Compound  Symmetry  System  Theory  Remark  Result  measured
RbMnCrF6  F-43m  transition: Curie  r2SCAN fit to orders  -  mean-field T_C from exchange constants fitted to the energies of magnetic configurations 116 K; Weiss temperature θ from a fit to spin-configuration energies 101 K; magnon bandwidth from energy mapping 35 meV; D_sw (energy-mapping method) 32 meV Å²  RbMnCrF6 (RbNiCrF6 type, Fd-3m): Curie-Weiss temperature = -73.9 K
tetraphosphorus trisulfide diiodide  P21/m  -  r2SCAN+D4  -  net magnetic moment μ 0.00 Bohr magnetons per atom  -
LiCuS  Cmcm  -  r²SCAN  -  formation energy -0.81 eV/atom  -
SrMnSbAs  I4/mmm  -  r²SCAN  -  formation energy -0.89 eV/atom  -
KAu3S2  P63mc  -  HSEsol  -  volume 27.8 Å³ per atom  -
boron phosphate  Pc  -  r²SCAN  -  crystal density 2.82 g/cm^3; energy relative to the most stable decomposition products 7 meV/atom; E_coh per atom 5.93 eV/atom  BPO4 (I-4): density = 2.81 g/cm³
Li10Ti3Si2O15  Cmc21  -  r²SCAN  -  formation energy -2.77 eV/atom  -
potassium molybdate  C2/m  -  r²SCAN  -  bulk modulus K 33 GPa  -
CsSmO2  P63/mmc  -  GGA-PBE  4f moments left out  net magnetic moment μ 0.00 Bohr magnetons per atom  -
Sc2TcO5  C2/m  -  HSE06, on the structure from r2SCAN, of the electrons alone, at long wavelengths  -  n (HSE06) 2.223; birefringence Δn calculated with HSE06 0.327  -
Y2Pd2In  P4/mbm  -  r²SCAN  -  formation energy -0.92 eV/atom  -
Rb2AgNbS4  Fddd  -  r²SCAN  -  net magnetic moment μ 0.00 Bohr magnetons per atom  -
cesium hexafluorotantalate  R-3  -  an optimally tuned hybrid with spin-orbit coupling  -  calculated bandgap energy 11.56 eV  -
BeInAlTe4  I-4  -  HSE  -  calculated bandgap energy 1.77 eV  -
Mg2Ni3GaO8  C2/m  -  r²SCAN  the magnetic order is undecided  net magnetic moment μ 0.21 Bohr magnetons per atom  -
TbMnO3  Pnma  -  r²SCAN  4f moments left out  net magnetic moment μ 0.00 Bohr magnetons per atom  -